Calculated properties

1. SiO₂/Si(110) interface, Si atom (bonded to 4 Si at 2.35 to 2.36 Å; 3.0 Å from the defect's centre; 6.5 Å into the Si from the interface) at interstitial H (charge +1; 7.6 Å into the Si from the interface) in a stack: PBEsol ΔSCF on HSE06 geometries (remark: atoms' shifts narrowly missed their lab check; one small model of the interface; the frozen core made Si's shifts 12% too large in test molecules) Si 2p binding energy shift with respect to the average in the interior of defect-free silicon 0.36 eV, initial-state contribution to the Si 2p core-level shift relative to the mean line position inside the defect-free Si 0.36 eV, final-state contribution to the Si 2p core-level shift relative to the mean line inside defect-free Si 0.00 eV